{"compound": "Mg + Hg system (two neutral atoms in free space)", "system": "lowest electronic state found", "method": "scalar-relativistic r2SCAN", "energy separation of the two lowest-lying electronic configurations found at an internuclear distance of 2.2 Å [eV]": 0.91}
{"compound": "Nb–Nb pair (neutral atoms, isolated)", "system": "lowest electronic state found", "method": "scalar-relativistic r2SCAN", "energy separation of the two lowest-lying electronic configurations found at an internuclear distance of 0.4 Å [eV]": 0.13, "energy separation of the two lowest-lying electronic configurations found at an internuclear distance of 0.45 Å [eV]": 0.34, "energy separation of the two lowest-lying electronic configurations found at an internuclear distance of 0.5 Å [eV]": 0.40, "energy separation of the two lowest-lying electronic configurations found at an internuclear distance of 1.5 Å [eV]": 0.81, "energy separation of the two lowest-lying electronic configurations found at an internuclear distance of 1.6 Å [eV]": 0.24, "energy separation of the two lowest-lying electronic configurations found at an internuclear distance of 2 Å [eV]": 0.25}